Pt3B (space group P6322)
functional: DFT-r2SCAN
bulk modulus B: 249 GPa

Pt5Zn2AlSi7 (space group R3m)
functional: DFT-r2SCAN
formation energy from the elements: -0.5 eV atom⁻¹

sodium tetrasilicate (space group P-421m)
functional: r²SCAN+rVV10
volume per atom: 14 Å³/atom

Ag12Cu4SbBr15 (space group Fmm2)
functional: DFT-r2SCAN
formation energy from the elements: -0.3 eV atom⁻¹

Mn3Ni9Cd8In (space group Pm)
functional: DFT-r2SCAN
bulk modulus B: 45 GPa

CaCd3Sb4O14 (space group R-3m)
functional: r²SCAN+rVV10
volume per atom: 12 Å³/atom

PuMg7B16 (space group P6/mmm)
functional: DFT-r2SCAN
maximum local magnetic moment: 3.88 Bohr magnetons
μ_0M: 0.00 T
unsigned degree of spin polarisation at E_F: 0.00 %
energy by which FM order is favored over the best competing order: -22 meV per magnetic atom

CeV2O7 (space group Pa-3)
functional: r²SCAN+U
shear modulus: 19 GPa
Young's modulus: 52 GPa

RbSbO3 (space group Pnn2)
functional: r²SCAN+rVV10
volume per atom: 15 Å³/atom

barium metatantalate (space group Pmma)
functional: DFT-r2SCAN
volume per atom: 14 Å³/atom

ScZrW2MoC5 (space group Pm)
functional: r²SCAN, from the Fermi surface
mean intraband plasma frequency: 3.01 eV

MgHg2Cd2Se5 (space group I-4m2)
functional: G0W0@r²SCAN (with r²SCAN's spin-orbit coupling added)
theoretical lowest direct energy gap at the G0W0 level including spin–orbit interaction: 0.98 eV
theoretical offset of the smallest direct gap above the band gap in G0W0 with SOC: 0.00 eV

KHf2TiN4 (space group Pm)
functional: DFT-PBEsol
density: 8.38 g/cm³
energy above the lowest-energy combination of other phases: 83 meV/atom
Fermi-level density of states: 0.21 per eV per atom

Ga4BN5 (space group P-4m2)
functional: DFT-r2SCAN
formation energy from the elements: -0.6 eV atom⁻¹

Hf3O (space group P6322)
functional: DFT-r2SCAN
formation energy from the elements: -1.5 eV atom⁻¹

AuWSbO6 (space group C2/c)
functional: r²SCAN+U
bulk modulus B: 101 GPa

PaFe (space group Cmcm), spin polarization neglected
functional: r²SCAN+rVV10
density: 13.54 g/cm³
cohesive energy: 5.91 eV atom⁻¹
Fermi-level density of states: 0.766 per eV per atom

CuSi2P3 (space group Cmc21)
functional: HSE06+D3
theoretical VBM–CBM gap: 1.4 eV

LuMo(PO4)3 (space group R3c)
functional: DFT-r2SCAN
bulk modulus B: 87 GPa

Mg5Si3As6Te2 (space group I-43m)
functional: DFT-HSE06
volume per atom: 26 Å³/atom

V12Re3Tc (space group Cmmm)
functional: DFT-r2SCAN
bulk modulus B: 241 GPa

Pt2AsTe3 (space group C2/m)
functional: DFT-r2SCAN
shear modulus: 26 GPa
Young's modulus: 66 GPa

Hf15SnGe16 (space group Cm)
functional: DFT-r2SCAN
volume per atom: 18 Å³/atom

Li2ZnF4 (space group Fd-3m)
functional: DFT-PBEsol
bulk modulus B: 69 GPa

LaTa2VO9 (space group Pna21)
functional: DFT-r2SCAN
density: 7.63 g/cm³
energy above the lowest-energy combination of other phases: 30 meV/atom
cohesive energy: 7.01 eV atom⁻¹

LiVMoS4 (space group Pmma)
functional: DFT-r2SCAN
volume per atom: 17 Å³/atom

Ir2Si3S3 (space group R-3)
functional: r²SCAN+rVV10
formation energy from the elements: -0.7 eV atom⁻¹

Pt3Ag2B (space group Cmcm)
functional: r²SCAN+D4
shear modulus: 38 GPa
Young's modulus: 108 GPa

Li5MgSbSe2 (space group Imm2), (051) facet
functional: r²SCAN+rVV10
surface energy: 0.5 J/m^2

BiAlSnO6 (space group P42nm)
functional: G0W0@r²SCAN
theoretical G0W0 band gap: 2.37 eV

Zr4BN (space group Cmmm), (010) surface
functional: DFT-r2SCAN
surface energy: 1.9 J/m^2

CsSc2NbS4 (space group P2/c)
functional: r²SCAN+rVV10
density: 4.34 g/cm³
energy above the lowest-energy combination of other phases: 159 meV/atom
cohesive energy: 5.26 eV atom⁻¹
Fermi-level density of states: 0.45 per eV per atom